{"compound": "a-InGaO (In:Ga = 1:5)", "system": "O atom (bonded to 3 Ga; 2.48 Å from the defect) at an O vacancy holding one H (charge -1; as H on metal; the missing O was bonded to 1 In and 2 Ga; nearest metals Ga at 1.3 Å, Ga at 1.8 Å, In at 2.4 Å, Ga at 3.1 Å and Ga at 3.6 Å)", "method": "DFT (r2SCAN)", "remark": "not checked against measurements; a learned potential made the glass; the structure isn't a minimum in HSE06; it may ionize in a larger cell; metals trap two of the electrons, and in HSE06 such forms are almost never as stable as charge +1; without the cell's charged background, about 0.2 eV higher per unit of positive charge; with the core hole its sign may differ", "initial-state contribution to the O 1s binding energy shift from the average over O atoms in the defect-free film [eV]": 0.27, "initial-state O 1s core-level shift (CLS) from the same atom's binding energy in the pristine structure [eV]": 0.00}
{"compound": "non-crystalline In–Ga–Zn oxide with [In]:[Ga]:[Zn] = 2:1:3", "system": "O atom (bonded to 1 Ga and 2 Zn; 2.84 Å from the defect) at an O vacancy holding one H (charge +1; as H on metal; the missing O was bonded to 1 In, 1 Ga and 1 Zn; nearest metals Zn at 1.9 Å, In at 2.2 Å, In at 3.0 Å, Zn at 3.1 Å and Zn at 3.1 Å)", "method": "DFT (r2SCAN)", "remark": "not checked against measurements; a learned potential made the glass; includes a lasting rearrangement of the glass; without the cell's charged background, about 0.2 eV higher per unit of positive charge; with the core hole its sign may differ", "initial-state contribution to the O 1s binding energy shift from the average over O atoms in the defect-free film [eV]": -0.13, "initial-state O 1s core-level shift (CLS) from the same atom's binding energy in the pristine structure [eV]": -0.03}
{"compound": "amorphous In-Ga-Zn oxide (In:Ga:Zn = 1:1:4)", "system": "O atom (bonded to 1 In, 1 Ga and 1 Zn; 3.22 Å from the defect) at an O vacancy holding one H (charge +1; as H on metal; the missing O was bonded to 1 In and 3 Zn; nearest metals Zn at 1.8 Å, Zn at 1.8 Å, Zn at 2.0 Å, In at 2.4 Å and Ga at 3.6 Å)", "method": "DFT (r2SCAN)", "remark": "not checked against measurements; a learned potential made the glass; without the cell's charged background, about 0.2 eV higher per unit of positive charge; with the core hole its sign may differ", "initial-state contribution to the O 1s binding energy shift from the average over O atoms in the defect-free film [eV]": -0.34, "initial-state O 1s core-level shift (CLS) from the same atom's binding energy in the pristine structure [eV]": 0.26}
{"compound": "non-crystalline In–Ga–Zn oxide with [In]:[Ga]:[Zn] = 1:2:1", "system": "O atom (bonded to 1 In and 2 Ga; 2.59 Å from the defect) at interstitial H (charge -1; as a hydroxyl; nearest metals Ga at 2.5 Å, Ga at 2.5 Å, Ga at 2.8 Å, In at 2.8 Å and In at 3.0 Å)", "method": "DFT (r2SCAN)", "remark": "not checked against measurements; a learned potential made the glass; it may ionize in a larger cell; metals trap two of the electrons, and in HSE06 such forms are almost never as stable as charge +1; includes a lasting rearrangement of the glass; without the cell's charged background, about 0.2 eV higher per unit of positive charge; with the core hole its sign may differ", "initial-state contribution to the O 1s binding energy shift from the average over O atoms in the defect-free film [eV]": 0.24, "initial-state O 1s core-level shift (CLS) from the same atom's binding energy in the pristine structure [eV]": 0.18}
{"compound": "amorphous Ga-Zn oxide (Ga:Zn = 1:1)", "system": "O atom (bonded to 2 Ga and 2 Zn; 2.65 Å from the defect) at interstitial H (charge +1; as a hydroxyl; nearest metals Ga at 2.4 Å, Zn at 2.6 Å, Zn at 2.6 Å, Ga at 2.6 Å and Zn at 2.7 Å)", "method": "DFT (r2SCAN)", "remark": "not checked against measurements; a learned potential made the glass; without the cell's charged background, about 0.2 eV higher per unit of positive charge; with the core hole its sign may differ", "initial-state contribution to the O 1s binding energy shift from the average over O atoms in the defect-free film [eV]": 0.61, "initial-state O 1s core-level shift (CLS) from the same atom's binding energy in the pristine structure [eV]": 0.01}
{"compound": "amorphous In-Ga oxide (In:Ga = 1:2)", "system": "O atom (bonded to 1 In and 2 Ga; 3.69 Å from the defect) at an O vacancy holding one H (charge -1; as H on metal; the missing O was bonded to 1 In and 3 Ga; nearest metals Ga at 1.4 Å, Ga at 2.0 Å, Ga at 2.3 Å, In at 3.1 Å and Ga at 3.3 Å)", "method": "DFT (r2SCAN)", "remark": "not checked against measurements; a learned potential made the glass; metals trap two of the electrons, and in HSE06 such forms are almost never as stable as charge +1; without the cell's charged background, about 0.2 eV higher per unit of positive charge; with the core hole its sign may differ", "initial-state contribution to the O 1s binding energy shift from the average over O atoms in the defect-free film [eV]": -0.01, "initial-state O 1s core-level shift (CLS) from the same atom's binding energy in the pristine structure [eV]": 0.02}
{"compound": "a-GaZnO (Ga:Zn = 5:1)", "system": "O atom (bonded to 2 Ga and 1 Zn; 3.09 Å from the defect) at interstitial H (charge -1; as a hydroxyl; nearest metals Zn at 2.2 Å, Ga at 2.6 Å, Ga at 2.7 Å, Ga at 2.8 Å and Ga at 2.9 Å)", "method": "DFT (r2SCAN)", "remark": "not checked against measurements; a learned potential made the glass; metals trap two of the electrons; includes a lasting rearrangement of the glass; without the cell's charged background, about 0.2 eV higher per unit of positive charge; with the core hole its sign may differ", "initial-state contribution to the O 1s binding energy shift from the average over O atoms in the defect-free film [eV]": -0.10, "initial-state O 1s core-level shift (CLS) from the same atom's binding energy in the pristine structure [eV]": -0.05}
{"compound": "a-GaZnO (Ga:Zn = 2:1)", "system": "O atom (bonded to 3 Ga; 3.98 Å from the defect) at an O vacancy (charge 0; the missing O was bonded to 3 Ga; nearest metals Ga at 1.4 Å, Ga at 1.5 Å, Ga at 2.8 Å, Ga at 3.4 Å and Ga at 3.6 Å)", "method": "DFT (r2SCAN)", "remark": "not checked against measurements; a learned potential made the glass; includes a lasting rearrangement of the glass; with the core hole its sign may differ", "initial-state contribution to the O 1s binding energy shift from the average over O atoms in the defect-free film [eV]": 0.35, "initial-state O 1s core-level shift (CLS) from the same atom's binding energy in the pristine structure [eV]": -0.28}
{"compound": "a-InZnO (In:Zn = 1:2)", "system": "O atom (bonded to 2 In and 2 Zn; 3.30 Å from the defect) at an O vacancy (charge +2; the missing O was bonded to 1 In and 3 Zn; nearest metals Zn at 2.0 Å, Zn at 2.1 Å, Zn at 2.5 Å, In at 2.8 Å and In at 2.9 Å)", "method": "DFT (r2SCAN)", "remark": "not checked against measurements; a learned potential made the glass; includes a lasting rearrangement of the glass; without the cell's charged background, about 0.2 eV higher per unit of positive charge; with the core hole its sign may differ", "initial-state contribution to the O 1s binding energy shift from the average over O atoms in the defect-free film [eV]": -0.21, "initial-state O 1s core-level shift (CLS) from the same atom's binding energy in the pristine structure [eV]": -0.15}
{"compound": "amorphous In-Ga-Zn oxide (In:Ga:Zn = 3:1:1)", "system": "O atom (bonded to 3 In and 1 Ga; 3.33 Å from the defect) at an O vacancy with one H 4.0 Å away (charge -1; as H on metal; the missing O was bonded to 2 In and 2 Zn; the metals nearest to the vacant site are Ga at 1.6 Å, In at 1.6 Å, Zn at 2.1 Å, Ga at 3.2 Å and Zn at 3.4 Å)", "method": "DFT (r2SCAN)", "remark": "not checked against measurements; a learned potential made the glass; it may ionize in a larger cell; metals trap two of the electrons, and in HSE06 such forms are almost never as stable as charge +1; without the cell's charged background, about 0.2 eV higher per unit of positive charge; with the core hole its sign may differ", "initial-state contribution to the O 1s binding energy shift from the average over O atoms in the defect-free film [eV]": 0.11, "initial-state O 1s core-level shift (CLS) from the same atom's binding energy in the pristine structure [eV]": -0.30}
{"compound": "non-crystalline In–Ga–Zn oxide with [In]:[Ga]:[Zn] = 3:2:1", "system": "O atom (neighbours Ga at 1.93 Å (which has 4 O), In at 2.18 Å (6 O), In at 2.26 Å (4 O), In at 2.27 Å (6 O); 2.56 Å from the defect) at an O vacancy (charge 0; the missing O was bonded to 2 In and 1 Ga; nearest metals In at 1.5 Å, In at 1.8 Å, Ga at 2.2 Å, In at 3.6 Å and Ga at 3.7 Å)", "method": "DFT (r2SCAN)", "remark": "not checked against measurements; a learned potential made the glass; the structure isn't a minimum in HSE06; with the core hole its sign may differ", "initial-state contribution to the O 1s binding energy shift from the average over O atoms in the defect-free film [eV]": 0.07, "initial-state O 1s core-level shift (CLS) from the same atom's binding energy in the pristine structure [eV]": 0.70}
{"compound": "a-GaZnO (Ga:Zn = 1:2)", "system": "O atom (bonded to 4 Zn; 3.85 Å from the defect) at an O vacancy (charge 0; the missing O was bonded to 2 Ga and 2 Zn; nearest metals Ga at 1.5 Å, Zn at 1.5 Å, Ga at 1.9 Å, Zn at 2.9 Å and Ga at 3.5 Å)", "method": "DFT (r2SCAN)", "remark": "not checked against measurements; a learned potential made the glass; with the core hole its sign may differ", "initial-state contribution to the O 1s binding energy shift from the average over O atoms in the defect-free film [eV]": 0.07, "initial-state O 1s core-level shift (CLS) from the same atom's binding energy in the pristine structure [eV]": 0.01}
{"compound": "non-crystalline In–Ga–Zn oxide with [In]:[Ga]:[Zn] = 2:3:1", "system": "O atom (bonded to 2 In and 2 Ga; 2.84 Å from the defect) at interstitial H (charge +1; as a hydroxyl; nearest metals Ga at 2.4 Å, Ga at 2.5 Å, In at 2.7 Å, Ga at 2.9 Å and Ga at 3.0 Å)", "method": "DFT (r2SCAN)", "remark": "not checked against measurements; a learned potential made the glass; without the cell's charged background, about 0.2 eV higher per unit of positive charge; with the core hole its sign may differ", "initial-state contribution to the O 1s binding energy shift from the average over O atoms in the defect-free film [eV]": 0.70, "initial-state O 1s core-level shift (CLS) from the same atom's binding energy in the pristine structure [eV]": 0.01}
{"compound": "non-crystalline In–Ga–Zn oxide with [In]:[Ga]:[Zn] = 1:4:1", "system": "O atom (bonded to 3 Ga; 2.10 Å from the defect) at an O vacancy holding one H (charge -1; as H on metal; the missing O was bonded to 3 Ga; nearest metals Ga at 1.7 Å, Ga at 1.7 Å, Ga at 1.7 Å, Ga at 3.5 Å and Ga at 3.7 Å)", "method": "DFT (r2SCAN)", "remark": "not checked against measurements; a learned potential made the glass; metals trap two of the electrons, and in HSE06 such forms are almost never as stable as charge +1; without the cell's charged background, about 0.2 eV higher per unit of positive charge; with the core hole its sign may differ", "initial-state contribution to the O 1s binding energy shift from the average over O atoms in the defect-free film [eV]": -0.09, "initial-state O 1s core-level shift (CLS) from the same atom's binding energy in the pristine structure [eV]": 0.15}
{"compound": "non-crystalline In–Ga–Zn oxide with [In]:[Ga]:[Zn] = 2:1:2", "system": "O atom (bonded to 3 In and 1 Zn; 3.87 Å from the defect) at two interstitial H from a split H2 (charge 0; as one H on metal and a hydroxyl; the metals nearest to either H are Zn at 1.6 Å, In at 2.7 Å, In at 2.8 Å, Zn at 2.8 Å and In at 3.1 Å)", "method": "DFT (r2SCAN)", "remark": "not checked against measurements; a learned potential made the glass; with the core hole its sign may differ", "initial-state contribution to the O 1s binding energy shift from the average over O atoms in the defect-free film [eV]": 0.09, "initial-state O 1s core-level shift (CLS) from the same atom's binding energy in the pristine structure [eV]": -0.07}
{"compound": "Ga₂O₃ in the amorphous state", "system": "O atom (bonded to 3 Ga; 3.80 Å from the defect) at an O vacancy (charge +2; the missing O was bonded to 4 Ga; nearest metals Ga at 2.0 Å, Ga at 2.1 Å, Ga at 2.5 Å, Ga at 2.7 Å and Ga at 3.1 Å)", "method": "DFT (r2SCAN)", "remark": "not checked against measurements; a learned potential made the glass; without the cell's charged background, about 0.2 eV higher per unit of positive charge; with the core hole its sign may differ", "initial-state contribution to the O 1s binding energy shift from the average over O atoms in the defect-free film [eV]": 0.38, "initial-state O 1s core-level shift (CLS) from the same atom's binding energy in the pristine structure [eV]": 0.36}
{"compound": "amorphous In-Ga-Zn oxide (In:Ga:Zn = 5:1:3)", "system": "O atom (bonded to 2 In and 2 Zn; 2.04 Å from the defect) at an O vacancy (charge +2; the missing O was bonded to 2 In and 1 Ga; nearest metals In at 1.4 Å, In at 2.5 Å, Zn at 2.9 Å, Ga at 3.0 Å and Zn at 3.3 Å)", "method": "DFT (r2SCAN)", "remark": "not checked against measurements; a learned potential made the glass; includes a lasting rearrangement of the glass; without the cell's charged background, about 0.2 eV higher per unit of positive charge; with the core hole its sign may differ", "initial-state contribution to the O 1s binding energy shift from the average over O atoms in the defect-free film [eV]": -0.06, "initial-state O 1s core-level shift (CLS) from the same atom's binding energy in the pristine structure [eV]": 0.08}
{"compound": "underdense amorphous InGaZnO₄ of density 4.75 g/cm³", "system": "O atom (bonded to 3 In and 1 Ga; 3.82 Å from the defect) at interstitial H (charge +1; as a hydroxyl; nearest metals Ga at 2.4 Å, Zn at 2.6 Å, In at 2.7 Å, Ga at 3.2 Å and Zn at 3.3 Å)", "method": "DFT (r2SCAN)", "remark": "not checked against measurements; a learned potential made the glass; includes a lasting rearrangement of the glass; without the cell's charged background, about 0.2 eV higher per unit of positive charge; with the core hole its sign may differ", "initial-state contribution to the O 1s binding energy shift from the average over O atoms in the defect-free film [eV]": -0.30, "initial-state O 1s core-level shift (CLS) from the same atom's binding energy in the pristine structure [eV]": 0.00}
{"compound": "non-crystalline In–Ga–Zn oxide with [In]:[Ga]:[Zn] = 1:3:6", "system": "O atom (bonded to 1 Ga and 2 Zn; 3.02 Å from the defect) at interstitial H (charge -1; as a hydroxyl; nearest metals Zn at 2.6 Å, Zn at 2.7 Å, Zn at 2.9 Å, Ga at 3.0 Å and In at 3.2 Å)", "method": "DFT (r2SCAN)", "remark": "not checked against measurements; a learned potential made the glass; it may ionize in a larger cell; metals trap two of the electrons, and in HSE06 such forms are almost never as stable as charge +1; without the cell's charged background, about 0.2 eV higher per unit of positive charge; with the core hole its sign may differ", "initial-state contribution to the O 1s binding energy shift from the average over O atoms in the defect-free film [eV]": 0.01, "initial-state O 1s core-level shift (CLS) from the same atom's binding energy in the pristine structure [eV]": -0.15}
{"compound": "non-crystalline In–Ga–Zn oxide with [In]:[Ga]:[Zn] = 10:1:1", "system": "O atom (bonded to 4 In; 3.84 Å from the defect) at an O vacancy holding one H (charge -1; as H on metal; the missing O was bonded to 2 In and 1 Ga; nearest metals In at 1.6 Å, In at 2.1 Å, Ga at 2.4 Å, Zn at 3.6 Å and In at 3.9 Å)", "method": "DFT (r2SCAN)", "remark": "not checked against measurements; a learned potential made the glass; it may ionize in a larger cell; metals trap two of the electrons, and in HSE06 such forms are almost never as stable as charge +1; without the cell's charged background, about 0.2 eV higher per unit of positive charge; with the core hole its sign may differ", "initial-state contribution to the O 1s binding energy shift from the average over O atoms in the defect-free film [eV]": 0.11, "initial-state O 1s core-level shift (CLS) from the same atom's binding energy in the pristine structure [eV]": -0.03}
{"compound": "In₂O₃ in the amorphous state", "system": "O atom (bonded to 3 In; 3.70 Å from the defect) at interstitial H (charge -1; as H on metal; nearest metals In at 1.9 Å, In at 2.7 Å, In at 2.9 Å, In at 3.1 Å and In at 3.2 Å)", "method": "DFT (r2SCAN)", "remark": "not checked against measurements; a learned potential made the glass; usually not the lowest form at this charge; without the cell's charged background, about 0.2 eV higher per unit of positive charge; with the core hole its sign may differ", "initial-state contribution to the O 1s binding energy shift from the average over O atoms in the defect-free film [eV]": -0.35, "initial-state O 1s core-level shift (CLS) from the same atom's binding energy in the pristine structure [eV]": 0.00}
{"compound": "a-InGaO (In:Ga = 1:1)", "system": "O atom (bonded to 3 In; 3.29 Å from the defect) at an O vacancy holding two H (charge +2; as one H on metal and a hydroxyl; the missing O was bonded to 3 In and 1 Ga; nearest metals In at 2.0 Å, In at 2.2 Å, Ga at 2.4 Å, In at 2.8 Å and In at 3.8 Å)", "method": "DFT (r2SCAN)", "remark": "not checked against measurements; a learned potential made the glass; without the cell's charged background, about 0.2 eV higher per unit of positive charge; with the core hole its sign may differ", "initial-state contribution to the O 1s binding energy shift from the average over O atoms in the defect-free film [eV]": 0.07, "initial-state O 1s core-level shift (CLS) from the same atom's binding energy in the pristine structure [eV]": -0.11}
{"compound": "non-crystalline In–Ga–Zn oxide with [In]:[Ga]:[Zn] = 1:3:2", "system": "O atom (neighbours Ga at 1.87 Å (which has 4 O), Ga at 1.88 Å (4 O), In at 2.16 Å (5 O); 2.72 Å from the defect) at an O vacancy (charge +2; the missing O was bonded to 2 In and 1 Ga; nearest metals In at 2.2 Å, Ga at 2.8 Å, In at 3.0 Å, Zn at 3.2 Å and Ga at 3.3 Å)", "method": "DFT (r2SCAN)", "remark": "not checked against measurements; a learned potential made the glass; without the cell's charged background, about 0.2 eV higher per unit of positive charge; with the core hole its sign may differ", "initial-state contribution to the O 1s binding energy shift from the average over O atoms in the defect-free film [eV]": 0.78, "initial-state O 1s core-level shift (CLS) from the same atom's binding energy in the pristine structure [eV]": 0.78}
{"compound": "amorphous In-Ga-Zn oxide (In:Ga:Zn = 1:1:2)", "system": "O atom (neighbours Ga at 1.88 Å (which has 4 O), Zn at 1.99 Å (4 O), Zn at 2.01 Å (4 O), Zn at 2.02 Å (4 O); 2.99 Å from the defect) at an O vacancy holding one H (charge +1; as H on metal; the missing O was bonded to 2 Ga and 1 Zn; nearest metals Ga at 1.8 Å, Zn at 2.2 Å, Ga at 2.9 Å, Zn at 3.1 Å and Zn at 3.2 Å)", "method": "DFT (r2SCAN)", "remark": "not checked against measurements; a learned potential made the glass; includes a lasting rearrangement of the glass; without the cell's charged background, about 0.2 eV higher per unit of positive charge; with the core hole its sign may differ", "initial-state contribution to the O 1s binding energy shift from the average over O atoms in the defect-free film [eV]": 1.00, "initial-state O 1s core-level shift (CLS) from the same atom's binding energy in the pristine structure [eV]": 0.43}